r2SCAN+U predicts that CuCoScF7 (P-1, No. 2) has an enthalpy of formation of -2.95 eV atom⁻¹.